Computed values

According to RPBE + a Boltzmann size-effect model, AlB2-type vanadium diboride (single-crystalline, specularity parameter p = 0, average over crystal orientations) (remark: not checked against measurements; its bulk resistivity comes from a calculation that missed its lab check) has a thin-film resistivity at 295 K (5 nm thick) of 15.7 μΩ cm, a thin-film resistivity at 295 K (10 nm thick) of 12.2 μΩ cm, a thin-film resistivity at 295 K (20 nm thick) of 10.4 μΩ cm and a thin-film resistivity at 295 K (50 nm thick) of 9.32 μΩ cm. According to r2SCAN + a Boltzmann size-effect model, 9R Li [R-3m] ((10-11) top surface, current in that plane and perpendicular to [-12-10], single crystal with fully diffuse surfaces) has a thin-film resistivity at 295 K (5 nm thick) of 19.3 μΩ cm, a thin-film resistivity at 295 K (10 nm thick) of 14.2 μΩ cm and a thin-film resistivity at 295 K (20 nm thick) of 11.4 μΩ cm.